Calculated properties

TiPdZn2 (space group Fm-3m), +1.6% uniaxial strain along [110] by PET-MAD-S 1.6 (machine-learned potential) => energy difference ΔE with respect to the unstrained lattice 0.876 meV/atom, σ_uniaxial (tensile > 0) 1.306 GPa
Sc₂InN₃ (space group I4/mmm), uniaxially strained by -1.5% along [001] by SevenNet-0 (machine-learned potential) (remark: without LO-TO splitting) => highest Γ-point phonon frequency 546 cm⁻¹
Pb₂TiSnO₆ (space group Fm3̄m) by PW91 (remark: doubtful: it includes the strain energy of another functional's geometry) => heat of formation -1.84 eV atom⁻¹
TiCo (space group Pm3̄m) by WC => volume 12.7 Å³/atom